Computed values

## bare NiAl(110), surface Al atom (bonded to 6 Ni and 2 Al, and to Cl of the adsorbate; 0.2 Å above the adsorbate-free surface's top heavy atom) beside intact adsorbed AlMe2Cl, coverage 1.08 per nm²
r²SCAN+rVV10 results
shortest bond length Al-Ni: 2.51 Å
longest bond length Al-Ni: 2.69 Å
shortest bond length Al-Al: 2.87 Å
longest bond length Al-Al: 2.90 Å
bond length Al-Cl (to the adsorbate): 2.34 Å